Relaxed structures from a DFT study of Sb on As's site at the Ga core of the 30° Shockley partial in GaAs (F-43m)

They can include metastable forms and reference structures, such as a clean host or a free molecule. Learned potentials proposed many of the starting structures, and made any amorphous part.

The defect in the dipole's cell (As287Ga288Sb, charge +2), relaxed in r2SCAN:
576
Lattice="21.4436 -19.6645 0.9696 20.3312 19.6645 -0.8532 0 0 16.0337" pbc="T T T"
As 12.499 9.391 -0.35
Ga 28.723 10.223 -0.288
As 17.193 6.132 -0.185
As 24.149 6.124 -0.154
Ga 19.513 6.94 -0.154
Ga 26.455 6.939 -0.206
As 19.487 9.396 -0.167
As 26.425 9.39 -0.213
Ga 14.83 10.209 -0.232
Ga 21.803 10.207 -0.163
As 14.857 12.672 -0.204
Ga 24.115 13.478 -0.157
As 21.911 2.852 -0.071
Ga 17.258 3.68 -0.118
Ga 24.216 3.671 -0.096
As 21.805 12.663 -0.128
Ga 17.188 13.483 -0.135
As 24.14 15.934 -0.081
Ga 22.023 0.399 0.048
As 17.271 15.941 -0.035
Ga 19.595 16.778 -0.02
As 12.968 -0.458 0.141
Ga 15.213 0.411 0.053
Ga 12.987 -2.919 0.286
Ga 26.838 -2.859 0.251
As 29.295 -6.939 0.406
As 31.64 -3.585 0.425
Ga 10.73 -6.306 0.468
Ga 31.621 -6.072 0.498
As 10.757 -3.897 0.473
As 8.392 -7.008 0.592
Ga 6.103 -2.899 0.714
Ga 34.001 -2.803 0.867
As 6.142 -0.426 0.856
Ga 3.906 0.446 0.965
As 41.233 -0.422 1.102
Ga 38.944 0.414 1.171
As 4.221 2.888 1.202
As 34.169 -0.362 1.289
Ga 6.584 3.69 1.264
As 6.638 6.146 1.369
Ga 34.491 3.75 1.511
As 34.529 6.191 1.543
Ga 8.984 6.929 1.558
Ga 11.329 10.25 1.62
As 11.427 2.807 1.682
As 32.193 2.991 1.68
As 13.69 6.124 1.725
Ga 29.909 6.996 1.674
As 29.891 9.435 1.693
As 9.582 -0.623 1.762
Ga 13.743 3.669 1.8
As 27.619 6.142 1.793
Ga 16.016 6.942 1.805
As 16.001 9.4 1.785
As 22.96 9.391 1.837
Ga 18.325 10.21 1.835
Ga 25.269 10.203 1.799
As 25.263 12.655 1.829
As 18.43 2.857 1.91
As 25.379 2.858 1.913
Ga 20.742 3.671 1.92
Ga 27.675 3.689 1.859
As 20.677 6.124 1.859
Ga 22.989 6.937 1.85
As 18.341 12.669 1.873
Ga 20.66 13.486 1.887
As 30.043 -0.41 1.956
Ga 25.515 0.404 2.013
As 20.719 15.944 1.977
Ga 23.032 16.776 1.953
As 16.275 -0.417 2.113
As 23.214 -0.418 2.051
Ga 11.765 0.395 2.075
Ga 18.572 0.407 2.07
As 18.735 -16.787 2.214
Ga 21.045 -15.954 2.175
As 21.036 -3.684 2.194
Ga 16.407 -2.871 2.217
Ga 23.346 -2.87 2.199
As 21.111 -13.5 2.255
Ga 16.501 -12.668 2.316
Ga 23.431 -12.681 2.263
As 16.505 -10.219 2.339
As 23.453 -10.225 2.292
Ga 18.814 -9.405 2.294
Ga 25.778 -9.413 2.335
As 18.79 -6.952 2.276
As 25.769 -6.955 2.309
Ga 21.102 -6.139 2.26
As 14.115 -3.706 2.306
As 28.049 -3.678 2.287
Ga 30.372 -2.824 2.344
Ga 14.156 -6.16 2.353
Ga 28.094 -6.134 2.382
Ga 9.558 -3.011 2.404
Ga 32.169 0.652 2.387
As 30.45 -10.259 2.486
Ga 11.877 -9.442 2.468
As 11.862 -7 2.494
As 32.794 -6.937 2.537
Ga 7.235 -6.202 2.61
As 7.252 -3.757 2.664
Ga 7.497 0.417 2.743
Ga 35.134 -6.153 2.756
As 35.193 -3.692 2.849
Ga 37.548 -2.891 2.935
As 2.837 -0.423 2.974
Ga 0.555 0.424 3.039
As 37.793 -0.436 3.153
Ga 35.507 0.366 3.26
As 7.797 2.829 3.257
As 35.619 2.855 3.468
Ga 10.171 3.586 3.608
As 10.164 6.071 3.594
Ga 33.38 6.989 3.566
As 12.495 9.403 3.65
Ga 31.085 3.846 3.693
As 31.051 6.26 3.682
Ga 12.492 6.928 3.7
Ga 28.737 10.223 3.717
As 14.927 2.849 3.845
As 28.84 2.863 3.845
As 17.189 6.124 3.825
Ga 26.46 6.955 3.8
As 19.49 9.393 3.841
As 26.43 9.405 3.794
Ga 14.825 10.217 3.776
Ga 21.806 10.209 3.845
As 14.846 12.683 3.805
As 21.913 2.856 3.935
Ga 17.251 3.669 3.895
Ga 24.216 3.673 3.91
As 24.156 6.128 3.852
Ga 19.509 6.936 3.856
As 21.818 12.668 3.878
Ga 17.177 13.487 3.877
Ga 24.131 13.487 3.85
As 24.189 15.948 3.924
Ga 22.056 0.404 4.044
Ga 28.913 0.38 3.979
As 17.238 15.946 3.974
Ga 19.565 16.776 3.989
As 19.762 -0.417 4.064
As 26.626 -0.421 4.058
Ga 15.056 0.405 4.088
As 22.188 -16.78 4.175
Ga 17.579 -15.962 4.231
Ga 24.516 -15.948 4.182
As 17.572 -3.691 4.218
As 24.527 -3.69 4.222
Ga 19.872 -2.87 4.187
As 12.731 -0.438 4.197
As 17.643 -13.504 4.305
As 24.587 -13.494 4.27
Ga 19.953 -12.682 4.266
Ga 26.92 -12.682 4.333
As 19.968 -10.225 4.296
Ga 22.285 -9.41 4.292
As 15.328 -6.965 4.342
As 22.267 -6.954 4.273
Ga 17.632 -6.144 4.282
Ga 24.588 -6.144 4.298
Ga 12.94 -2.886 4.299
Ga 26.846 -2.868 4.255
As 13.05 -10.241 4.441
As 26.953 -10.221 4.353
Ga 15.35 -9.413 4.354
As 29.3 -6.933 4.41
As 31.664 -3.587 4.401
Ga 29.287 -9.407 4.462
Ga 10.671 -6.142 4.485
Ga 31.631 -6.071 4.503
As 10.637 -3.663 4.497
As 8.384 -6.993 4.6
Ga 6.176 -2.901 4.716
As 6.419 -0.437 4.814
Ga 34.042 -2.849 4.859
Ga 4.096 0.42 4.936
Ga 32.252 0.646 4.87
As 41.156 -0.423 5.13
Ga 38.866 0.416 5.21
As 4.252 2.876 5.2
As 34.378 -0.435 5.288
Ga 6.6 3.68 5.258
As 6.649 6.14 5.366
Ga 34.511 3.751 5.486
As 32.228 2.971 5.644
As 34.537 6.191 5.55
Ga 8.989 6.929 5.559
Ga 11.329 10.251 5.626
As 11.385 2.784 5.713
As 13.678 6.106 5.731
Ga 29.904 7.004 5.712
As 29.89 9.44 5.713
Ga 13.723 3.644 5.814
Ga 27.667 3.692 5.826
As 27.614 6.145 5.797
Ga 16.007 6.933 5.812
As 15.998 9.394 5.788
As 22.959 9.389 5.846
Ga 18.323 10.205 5.84
Ga 25.267 10.199 5.811
As 25.257 12.649 5.844
As 30.237 -0.352 5.947
As 18.436 2.857 5.917
As 25.373 2.857 5.919
Ga 20.746 3.671 5.929
As 20.679 6.124 5.867
Ga 22.991 6.935 5.856
As 18.344 12.664 5.873
Ga 20.663 13.485 5.888
Ga 23.041 16.782 5.941
Ga 18.591 0.407 6.043
Ga 25.477 0.403 6.046
As 20.728 15.944 5.965
As 16.301 -0.423 6.061
As 23.187 -0.421 6.075
As 18.718 -16.786 6.225
Ga 21.034 -15.952 6.186
As 21.032 -3.686 6.205
Ga 16.409 -2.875 6.212
Ga 23.341 -2.873 6.202
As 21.105 -13.497 6.265
Ga 16.506 -12.666 6.322
Ga 23.425 -12.674 6.272
As 23.453 -10.218 6.3
Ga 18.814 -9.405 6.305
Ga 25.781 -9.406 6.345
As 18.788 -6.952 6.29
As 25.777 -6.946 6.316
Ga 14.161 -6.163 6.347
Ga 21.1 -6.14 6.272
As 14.117 -3.71 6.285
As 28.073 -3.658 6.287
Ga 30.401 -2.788 6.307
Ga 11.625 0.383 6.271
As 16.506 -10.217 6.351
Ga 11.876 -9.444 6.443
As 11.864 -7.003 6.436
Ga 28.105 -6.121 6.385
As 30.452 -10.26 6.491
As 32.791 -6.936 6.549
Ga 7.228 -6.214 6.629
Ga 9.525 -3.009 6.622
As 7.227 -3.773 6.711
Ga 35.129 -6.152 6.777
As 35.179 -3.691 6.886
As 2.876 -0.415 6.911
Ga 7.353 0.437 6.944
Ga 37.528 -2.88 6.955
Ga 0.587 0.425 6.992
As 37.708 -0.418 7.21
As 9.517 -0.616 7.253
Ga 35.408 0.44 7.347
As 7.759 2.854 7.285
As 35.6 2.899 7.486
Ga 10.149 3.602 7.63
As 10.155 6.08 7.605
Ga 33.373 6.995 7.57
As 12.5 9.39 7.648
Ga 31.089 3.726 7.682
As 31.072 6.178 7.681
Ga 12.491 6.921 7.705
Ga 28.723 10.223 7.729
As 28.809 2.899 7.836
As 17.193 6.132 7.832
Ga 26.456 6.938 7.812
As 19.486 9.396 7.85
As 26.425 9.39 7.805
Ga 14.829 10.21 7.782
As 14.857 12.674 7.811
Ga 28.986 0.46 7.898
As 14.947 2.85 7.852
As 21.911 2.852 7.946
Ga 17.258 3.68 7.899
Ga 24.217 3.671 7.92
As 24.149 6.124 7.863
Ga 19.512 6.941 7.864
Ga 21.802 10.207 7.854
As 21.805 12.664 7.888
Ga 17.189 13.484 7.878
Ga 24.115 13.479 7.86
As 24.14 15.934 7.936
As 26.692 -0.408 8.029
As 17.274 15.943 7.959
Ga 19.597 16.778 7.985
As 19.722 -0.415 8.083
Ga 15.213 0.411 8.071
Ga 22.024 0.399 8.064
As 22.196 -16.781 8.172
Ga 17.578 -15.957 8.246
Ga 24.525 -15.952 8.179
As 17.559 -3.686 8.229
As 24.524 -3.685 8.221
Ga 19.864 -2.868 8.197
Ga 26.838 -2.86 8.241
As 12.968 -0.458 8.158
As 17.641 -13.501 8.315
As 24.59 -13.498 8.27
Ga 19.952 -12.681 8.277
Ga 26.925 -12.694 8.334
As 19.971 -10.225 8.304
Ga 22.287 -9.409 8.302
As 22.272 -6.953 8.281
Ga 17.62 -6.141 8.292
Ga 24.593 -6.141 8.304
Ga 12.987 -2.919 8.304
As 13.029 -10.22 8.448
As 26.953 -10.23 8.359
Ga 15.339 -9.412 8.363
As 15.313 -6.96 8.353
As 29.295 -6.939 8.417
As 31.642 -3.584 8.38
Ga 29.287 -9.415 8.47
Ga 10.73 -6.306 8.486
Ga 31.621 -6.071 8.513
As 10.757 -3.897 8.491
As 8.392 -7.008 8.609
Ga 6.103 -2.899 8.731
Ga 34.001 -2.809 8.883
As 6.143 -0.426 8.872
Ga 3.906 0.446 8.981
As 41.231 -0.422 9.115
Ga 38.941 0.414 9.182
As 4.221 2.886 9.219
As 34.167 -0.368 9.314
Ga 6.583 3.688 9.281
As 6.637 6.143 9.386
Ga 34.49 3.751 9.522
As 34.528 6.191 9.558
Ga 8.983 6.926 9.574
Ga 11.337 10.228 9.623
As 11.426 2.808 9.699
As 32.194 2.987 9.7
As 13.688 6.126 9.738
Ga 29.91 6.994 9.691
As 29.892 9.434 9.71
As 9.582 -0.623 9.78
Ga 13.742 3.671 9.815
As 27.621 6.136 9.808
Ga 16.015 6.942 9.821
As 16 9.4 9.8
Ga 25.269 10.203 9.817
As 25.262 12.655 9.846
As 18.431 2.857 9.928
As 25.381 2.856 9.928
Ga 20.743 3.67 9.938
Ga 27.679 3.681 9.87
As 20.677 6.124 9.877
Ga 22.989 6.936 9.868
As 22.959 9.391 9.855
Ga 18.323 10.212 9.851
As 18.34 12.671 9.888
Ga 20.659 13.487 9.902
As 30.023 -0.372 9.95
Ga 25.518 0.403 10.025
As 20.715 15.945 9.989
Ga 23.03 16.776 9.968
As 16.275 -0.417 10.131
As 23.217 -0.419 10.066
Ga 11.765 0.395 10.092
Ga 18.573 0.407 10.088
As 18.734 -16.787 10.227
Ga 21.045 -15.954 10.189
As 21.041 -3.684 10.209
Ga 16.408 -2.87 10.235
Ga 23.353 -2.871 10.211
Ga 30.305 -2.78 10.235
As 21.11 -13.5 10.271
Ga 16.501 -12.669 10.332
Ga 23.43 -12.683 10.279
As 23.451 -10.226 10.308
Ga 18.814 -9.405 10.31
As 18.791 -6.952 10.293
As 25.768 -6.958 10.325
Ga 21.104 -6.139 10.277
As 14.115 -3.705 10.323
As 28.018 -3.681 10.281
As 16.505 -10.219 10.355
Ga 25.776 -9.416 10.351
Ga 14.156 -6.16 10.37
Ga 28.094 -6.14 10.392
Ga 9.557 -3.011 10.422
Ga 32.167 0.644 10.405
As 30.45 -10.264 10.502
Ga 11.877 -9.442 10.485
As 11.862 -7 10.511
As 32.806 -6.969 10.536
Ga 7.234 -6.201 10.627
As 7.251 -3.757 10.681
Ga 35.14 -6.155 10.776
Ga 7.496 0.416 10.76
As 35.232 -3.691 10.854
Ga 37.575 -2.893 10.935
As 2.837 -0.423 10.989
Ga 0.553 0.422 11.053
As 37.799 -0.436 11.168
Ga 35.52 0.384 11.272
As 7.796 2.828 11.274
As 35.625 2.867 11.479
Ga 10.17 3.585 11.625
As 10.163 6.069 11.611
Ga 33.381 6.988 11.582
Ga 31.088 3.844 11.712
As 31.052 6.258 11.7
Ga 12.492 6.925 11.717
As 12.494 9.398 11.668
Ga 28.736 10.223 11.734
As 17.187 6.125 11.842
Ga 26.463 6.95 11.816
As 26.43 9.401 11.811
Ga 14.824 10.213 11.793
As 14.851 12.679 11.823
As 14.926 2.851 11.862
As 28.841 2.864 11.864
Ga 17.251 3.67 11.912
Ga 24.219 3.671 11.927
As 24.157 6.126 11.869
Ga 19.508 6.938 11.873
As 19.488 9.395 11.857
Ga 21.805 10.21 11.862
As 21.816 12.669 11.895
Ga 17.181 13.488 11.894
Ga 24.13 13.488 11.867
As 24.184 15.948 11.941
Ga 28.91 0.384 12.002
As 21.915 2.854 11.951
As 17.242 15.947 11.992
Ga 19.567 16.775 12.006
As 19.765 -0.417 12.081
As 26.625 -0.419 12.075
Ga 15.055 0.407 12.105
Ga 22.059 0.402 12.061
As 22.185 -16.782 12.19
Ga 17.585 -15.957 12.246
Ga 24.513 -15.953 12.198
As 17.576 -3.69 12.235
As 24.529 -3.69 12.239
Ga 19.877 -2.87 12.204
As 12.731 -0.437 12.214
As 17.645 -13.5 12.321
As 24.582 -13.5 12.287
Ga 19.955 -12.68 12.283
Ga 26.914 -12.693 12.35
As 19.969 -10.223 12.312
Ga 22.286 -9.409 12.309
As 22.268 -6.954 12.29
Ga 17.633 -6.143 12.298
Ga 24.59 -6.145 12.315
Ga 12.94 -2.886 12.316
Ga 26.847 -2.863 12.27
As 26.942 -10.235 12.37
Ga 15.351 -9.413 12.37
As 15.329 -6.964 12.359
As 29.282 -6.964 12.427
Sb 31.675 -3.568 12.399
As 13.051 -10.241 12.457
Ga 29.273 -9.429 12.479
Ga 31.632 -6.192 12.522
Ga 10.671 -6.143 12.502
As 10.637 -3.663 12.514
As 8.383 -6.993 12.617
Ga 6.172 -2.901 12.733
As 6.418 -0.438 12.831
Ga 34.176 -2.806 12.895
Ga 32.255 0.633 12.893
Ga 4.094 0.419 12.953
As 41.16 -0.424 13.146
Ga 38.872 0.417 13.227
As 4.25 2.874 13.217
As 34.412 -0.396 13.312
Ga 6.598 3.677 13.275
As 6.647 6.137 13.383
Ga 34.513 3.75 13.504
As 34.537 6.191 13.567
Ga 8.987 6.925 13.577
As 11.384 2.784 13.73
As 32.231 2.965 13.661
Ga 29.904 7.004 13.729
As 29.89 9.44 13.73
Ga 11.335 10.23 13.657
Ga 13.722 3.647 13.832
Ga 27.669 3.688 13.85
As 13.676 6.109 13.752
As 27.615 6.142 13.815
Ga 16.006 6.932 13.83
As 15.996 9.393 13.807
Ga 25.267 10.198 13.826
As 18.436 2.857 13.933
As 25.374 2.856 13.938
Ga 20.747 3.67 13.944
As 20.679 6.124 13.883
Ga 22.991 6.935 13.872
As 22.958 9.389 13.862
Ga 18.322 10.206 13.858
As 25.256 12.649 13.86
As 18.343 12.665 13.892
Ga 20.662 13.486 13.907
As 30.227 -0.33 13.989
As 20.723 15.945 13.988
Ga 23.037 16.782 13.961
As 16.301 -0.422 14.077
As 23.19 -0.421 14.094
Ga 18.592 0.407 14.059
Ga 25.481 0.402 14.068
As 18.719 -16.785 14.242
Ga 21.034 -15.952 14.203
As 21.037 -3.686 14.223
Ga 16.41 -2.875 14.227
Ga 23.348 -2.873 14.224
As 21.105 -13.497 14.282
Ga 16.507 -12.666 14.339
Ga 23.425 -12.675 14.29
As 23.452 -10.219 14.318
Ga 18.815 -9.405 14.322
As 18.789 -6.952 14.307
As 25.777 -6.947 14.334
Ga 21.102 -6.14 14.289
As 14.118 -3.71 14.301
As 28.045 -3.66 14.323
Ga 11.625 0.384 14.287
As 16.506 -10.217 14.368
Ga 25.779 -9.407 14.363
Ga 14.162 -6.163 14.363
Ga 28.108 -6.126 14.407
Ga 30.339 -2.749 14.439
As 30.451 -10.265 14.509
Ga 11.877 -9.445 14.459
As 11.865 -7.004 14.452
As 32.799 -6.966 14.582
Ga 7.228 -6.214 14.646
Ga 9.524 -3.009 14.638
As 7.226 -3.773 14.728
Ga 35.134 -6.158 14.792
As 35.213 -3.695 14.928
As 2.876 -0.415 14.929
Ga 37.551 -2.881 14.989
Ga 0.587 0.424 15.011
Ga 7.352 0.436 14.961
As 37.721 -0.418 15.23
As 9.516 -0.616 15.269
As 7.758 2.854 15.303
Ga 35.43 0.458 15.374
As 35.608 2.911 15.508
Ga 10.149 3.602 15.648
As 10.155 6.079 15.624
Ga 33.374 6.994 15.588
Ga 31.089 3.727 15.697
As 31.072 6.179 15.697
Ga 12.49 6.921 15.731
Ga 28.987 0.462 15.947
As 14.947 2.85 15.869
As 28.81 2.902 15.867
As 19.721 -0.415 16.1
As 26.694 -0.407 16.056
As 22.195 -16.781 16.19
Ga 24.524 -15.952 16.196
As 17.559 -3.686 16.245
Ga 19.864 -2.868 16.213
Ga 17.585 -15.952 16.265
As 17.644 -13.497 16.333
As 24.59 -13.498 16.287
Ga 19.954 -12.679 16.295
As 19.972 -10.223 16.322
Ga 22.288 -9.408 16.319
As 22.273 -6.952 16.299
Ga 17.62 -6.141 16.309
Ga 24.594 -6.14 16.322
As 24.525 -3.684 16.251
Ga 26.925 -12.693 16.351
As 26.953 -10.229 16.376
Ga 15.339 -9.412 16.38
As 15.313 -6.96 16.37
As 13.03 -10.221 16.466
Ga 29.287 -9.414 16.486
